Computed values

| Formula | Symmetry | Case | Functional | Remark | Conductance in the ballistic limit (Fermi energy shifted by -0.2 eV) [G₀] | Conductance in the ballistic limit (Fermi energy shifted by -0.1 eV) [G₀] | Conductance in the ballistic limit (Fermi energy shifted by +0.1 eV) [G₀] | Conductance in the ballistic limit (Fermi energy shifted by +0.2 eV) [G₀] |
|---|---|---|---|---|---|---|---|---|
| CuAl2 | I4/mcm | free-standing 0.96 nm diameter [001] nanowire, 24 atoms per repeat, as Al16Cu8, 300 K, current along the wire | PBEsol on rescaled r2SCAN geometries | not checked against measurements; partly reconstructed from the ideal cut; very sensitive to the Fermi level | 4.27 | 5.68 | 2.28 | 3.06 |
| Ta | Im-3m, no. 229 | isolated [110] wire in vacuum, 0.83 nm in diameter,, 14 atoms/cell, 300 K, I ∥ wire axis | RPBE on rescaled r2SCAN geometries | not checked against measurements; functionals differ widely on its moments | 5.71 | 5.27 | 6.11 | 6.81 |